Compound & Space group & System & Theory & Remark & Calculated electronic band gap [eV] & observed \\
\hline
intermetallic RuCo2Ni2Al5 & R3m, #160 & - & LDA & - & 0.00 & - \\
intermetallic WV4 & I4/m, #87 & +2% biaxial strain parallel to (001) & HSE & - & 0.00 & - \\
C15H10O2 & P-1, #2 & P = 4.5 GPa & rev-vdW-DF2 & - & 1.43 & - \\
intermetallic Mn3Pd5 & P4/mmm, #123 & spin-paired calculation & LDA & - & 0.00 & - \\
CaH2S2 & P-3m1 & - & HSE & - & 4.54 & - \\
Co6PdFe & Pmm2 & - & GGA-PBEsol & - & 0.00 & - \\
MgHg3TeSe3 & Cm & - & HSE & - & 0.41 & - \\
cesium palladium mercury bromide (Cs2PdHgBr6) & I4/mmm, #139 & -1% strain applied along the [100] axis & HSE & - & 2.52 & - \\
C7H8N4S & P2_1, #4 & -2% biaxial strain parallel to (001) & RS-DDH & - & 4.84 & - \\
In5GaP4Sb2 & Pmm2 & -1.6% biaxial strain in the (010) plane & M06-HF & - & 5.06 & - \\
Sr3RuFe2O9 & P-3m1 & +0.5% biaxial strain in the (11-20) plane & GGA-PBEsol & - & 0.00 & - \\
CsCl-type CsBr & Pm-3m & - & HSE & - & 5.51 & band gap 7.3 eV (CsCl type, mostly low-temperature values) \\
sodium oxide (Na2O) & Fd-3m, #227 & +1% biaxial strain parallel to (111) & HSE & - & 2.28 & - \\
HfTiV2Se2Te6 & P1, #1 & - & HSE06+D3(BJ) & - & 0.00 & - \\
intermetallic YPb2 & I4_1/amd, #141 & - & HSE & - & 0.00 & - \\
Ga5B3N7As & P3m1, #156 & - & LDA & - & 0.00 & - \\
potassium cadmium titanium oxide (K2CdTiO4) & I-4, #82 & shear strain of +2.25% between the [001] and [110] directions & HSE & doubtful: it relaxed to a cell whose proportions differ from the given one's by over 8% & 4.51 & - \\
V2CrN & P63/mmc & - & PBEsol+DMFT & - & 0.00 & - \\
intermetallic AgAu2Al3In & Amm2, #38 & - & LDA & - & 0.00 & - \\
Heusler MnPd2Sn & - & - & HSE & - & 0.00 & - \\
rhodium molybdenum oxide (RhMoO5) & Amm2, #38 & P = 2 GPa & TM & - & 0.00 & - \\
Cs3AuGe4 & Pmmn & -1.2% biaxial strain in the (001) plane & GGA-PBEsol & - & 0.87 & - \\
ZrICl & C2/m & - & SOGGA11-X & - & 2.61 & - \\
C16H10ZnN4O2 & P-1, #2 & P = 6 GPa & PBE0 & - & 3.77 & - \\